Crystal	Symmetry	System	Method	Remark	Result	experiment
Ti2In5	-	(100) film, about 10 Å thick	optB86b-vdW	doubtful: the cells may be in different spin or electronic states, so their differences needn't come from the stated change	density of states within about 0.2 eV of the Fermi level 1.006 states/eV per atom	-
TaNb4Ge3	C2/c	neutral Ta-on-Nb antisite, 32-atom cell, from the pure elements	PBEsol	-	formation energy 0.23 eV	-
Ir₂USi₂	I4/mmm, No. 139	-	HSE06	-	density of states within about 0.4 eV of the Fermi level 0.237 states/eV per atom; largest spin moment on one atom 2.177 μB	Ir2USi2 (CaBe2Ge2 type, P4/nmm): ordered moment 0.1 μB (for U, neutron diffraction)
ordered Hg₀.₅Zn₀.₅S (11-20) surface	R3m, No. 160	7.9 Å slab	HSE06	-	surface energy 0.25 J/m²	-
Ba6PtAu2Zn	R3	neutral Zn-on-Au antisite (next to 1 Zn), 30-atom cell	vdW-DF2	-	density of states within about 0.4 eV of the Fermi level 0.861 states/eV per atom	-
Al₃Fe₄V	P4/mmm, No. 123	neutral vacant vanadium site, vs. pure elements, 32 atoms/cell	PBEsol	-	formation energy 4.42 eV	-
MgIrCuAl	F-43m	Ru substituting for Ir, 1 in 8	LDA	doubtful: it includes the strain energy of another functional's geometry	substitution energy 0.76 eV	-
PtIr₃ (11-20) surface	R-3m, No. 166	6.8 Å slab	PBEsol	-	work function 5.04 eV	-